First-principles data

* Y4SnPS2 [No. 10]: r²SCAN lightness in the CIE L*a*b* color space 63, CIE 1976 a* coordinate 2, color parameter b* -2, CIE 1976 a,b chroma 3